Calculations on Zn5In2Te4Se4 (C2) with HSE06 hybrid DFT yield a calculated energy gap of 1.4 eV.
Calculations on a (110) slab of TiPd4 (I4/m) (t_film = 4.4 Å) with vdW-DF-cx yield a calculated energy gap of 0.0 eV.
Calculations on a (100) slab of RuB2 (Pmmn) (t_film = 5.7 Å) with HSE06 hybrid DFT (remark: doubtful: it includes the strain energy of another functional's geometry) yield a surface energy σ of 2.8 J/m².
With r2SCAN meta-GGA, we obtain for Pt3Ni5 (P4/mmm) an elastic tensor component C13 of 192.2 GPa, an elastic tensor component C33 of 260.8 GPa, an elastic tensor component C44 of 137.3 GPa, a largest local magnetic moment (spin contribution) of 0.927 μ_B, a Voigt-Reuss-Hill Poisson ratio ν_VRH of 0.319 and a longitudinal sound velocity vl (polycrystalline) of 4.925 km s⁻¹.
With r2SCAN meta-GGA, we obtain for Ti4ZnGeC2 (P-6m2) a formation energy from the elements of -0.8 eV/atom.
Calculations on a (100) slab of Hf5TiN5 (C2/m) (t_film = 9.4 Å) with r²SCAN+SOC yield a workfunction of 3.4 eV.
With DFT-LDA, we obtain for In2SeS (Pmn21) a reciprocal of the direction-averaged inverse hole effective mass of 0.193 mₑ.
With r2SCAN meta-GGA, we obtain for a neutral missing Cu atom (V_Cu) (next to 5 Al, 2 Cu and 3 Pt) in Pt2Cu3Al4 (P2/m) (pure-element reservoirs, 36-atom supercell) a formation energy of 0.5 eV.